Task: estimate the DFT (r2SCAN) result for HfRh2IrB in P4/mmm.
Answer: states at Fermi level with spin-orbit coupling 0.04 per eV per atom and cohesive energy with spin-orbit coupling 6.59 eV/atom

Task: estimate the hybrid DFT (HSE06) result for C16H14 in P2_1.
Answer: calculated band gap 3.9 eV

Q: What does r²SCAN+rVV10 give for C14H30N4O10 in P-1?
A: The gap slope with pressure is -21.2 meV/GPa, the calculated gap slope with log volume is 0.37 eV, the calculated least direct gap slope with log volume is 0.30 eV and the hydrostatic bulk modulus is 17.4 GPa.

Q: What does DFT (r2SCAN) give for Au9Sr2Zn3 in C222?
A: The states at Fermi level with spin-orbit coupling is 0.27 per eV per atom.

Task: estimate the DFT (r2SCAN) result for CaGa4LaRh2 in Amm2.
Answer: electrons per atom (filled shells, Ga 4s) 1.2, band centre from the Fermi level (filled shells, Ga 4s) -6.55 eV, electrons per atom (filled shells, Ga 4p) 2.1 and band centre from the Fermi level (filled shells, Ga 4p) -2.84 eV

Task: estimate the hybrid DFT (HSE06) result for Ba2FeHfO6 in Fm-3m.
Answer: sizes of the largest moments within atomic spheres (Fe) 3.68 μB

Q: What does DFT (r2SCAN) give for MgMnGa2 in P4/mmm?
A: The electrons per atom (filled shells, Mn 3d) is 5.7, the band centre from the Fermi level (filled shells, Mn 3d) is -3.09 eV, the electrons per atom (filled shells, Ga 4s) is 1.3, the band centre from the Fermi level (filled shells, Ga 4s) is -6.61 eV, the electrons per atom (filled shells, Ga 4p) is 2.7 and the band centre from the Fermi level (filled shells, Ga 4p) is -3.60 eV.

Q: What does DFT (r2SCAN) give for Bi2FeHf3Sc3 in P-62m?
A: The quadrupole coupling size (Hf) is 589 MHz, the highest NQR line (Hf) is 126 MHz, the field gradient Vzz (Fe) is -5.21 ×10²¹ V/m², the field gradient's asymmetry (Fe) is 0.00, the field gradient Vzz (Bi) is 1.05 ×10²¹ V/m² and the field gradient's asymmetry (Bi) is 0.00.

Task: estimate the r²SCAN+rVV10 result for Ag2Cl6CsLa in C2/c.
Answer: field gradient Vzz (La) 9.32 ×10²¹ V/m², field gradient's asymmetry (La) 0.94, quadrupole coupling size (La) 46.4 MHz and highest NQR line (La) 9.01 MHz

Q: What does DFT (r2SCAN) give for Cs2ZnPb in Cmcm?
A: The calculated least direct gap with spin-orbit coupling is 0.77 eV.

Q: What does r²SCAN+rVV10 shifted to the HSE06 gap give for C8H8N2S2 in P2_1/c?
A: The refractive index at 589 nm (at 21° from a) is 1.72, the refractive index at 589 nm (along b) is 2.18 and the refractive index at 589 nm (at 14° from c) is 2.26.

Task: estimate the r²SCAN+rVV10 result for Ba2Cu3MgSb4 in P-4m2.
Answer: shear modulus 34.2 GPa, Young's modulus 86.3 GPa, Poisson ratio 0.26, density 6.60 g/cm³, hydrostatic bulk modulus 60.5 GPa and universal anisotropy index 0.27

Q: What does DFT (r2SCAN) give for Ca2Cu2AsP in P-6m2?
A: The volume is 19 Å³/atom.

Q: What does r²SCAN+rVV10 give for Tl2Au2PuSe4 in C2/m?
A: The energy above hull is 67 meV/atom, the cohesive energy is 3.67 eV/atom, the density is 9.81 g/cm³ and the formation energy with spin-orbit coupling is -0.654 eV/atom.

Task: estimate the DFT (r2SCAN) result for thiospinel CuS4Zr2.
Answer: permittivity at 633 nm (ε1) 7.9 and permittivity at 633 nm (ε2) 11

Q: What does DFT (r2SCAN) give for Gd6MnSi2S14 in P3?
A: The energy above hull is 0.0 meV/atom, the cohesive energy is 5.26 eV/atom and the density is 5.11 g/cm³.

Task: estimate the DFT (r2SCAN) result for CaSc6Se8 in Fm-3m.
Answer: volume 22 Å³/atom

Q: What does DFT (r2SCAN) give for Ga2Nb6Ni in P-62m?
A: The plasma frequency is 2.81 eV, the rms Fermi velocity is 2.69 ×10⁵ m/s, the resistivity times mean free path is 18.4 ×10⁻¹⁶ Ω m², the lowest plasma frequency is 1.92 eV, the highest plasma frequency is 4.04 eV and the resistivity times mean free path along best axis is 9.86 ×10⁻¹⁶ Ω m².

Task: estimate the DFT (r2SCAN) result for Au2BiZn2 in I4/mmm.
Answer: electrons per atom (filled shells, Bi 6p) 3.5 and band centre from the Fermi level (filled shells, Bi 6p) -3.13 eV

Q: What does r²SCAN+rVV10 give for Ag2SnTe3 in Fdd2?
A: The states at Fermi level with spin-orbit coupling is 0.001 per eV per atom.

Q: What does DFT (r2SCAN) give for Bi3SnTi12 in Pmmm?
A: The site moments (Sn) is -0.06 μB.

Q: What does DFT (r2SCAN) give for HfIn in C2/m?
A: The interband ε2 (0.5 eV) is 35, the interband ε2 (0.75 eV) is 34, the interband ε2 (1 eV) is 43, the interband ε2 (1.25 eV) is 33, the interband ε2 (1.5 eV) is 25 and the interband ε2 (2 eV) is 24.

Task: estimate the DFT (r2SCAN) result for LiNiPt2 in Cmmm.
Answer: magnetic moment 0.0 μB/atom

Q: What does DFT (r2SCAN) give for Ge3La2Ni4Pt in P-4m2?
A: The field gradient Vzz (La) is 1.66 ×10²¹ V/m², the field gradient's asymmetry (La) is 0.70, the quadrupole coupling size (La) is 8.29 MHz and the highest NQR line (La) is 1.68 MHz.